{"formula": "tetragonal Au2 Si2 Sr1", "sg": "#139", "xc": "r2SCAN", "ΔE_f [eV atom⁻¹]": -0.42}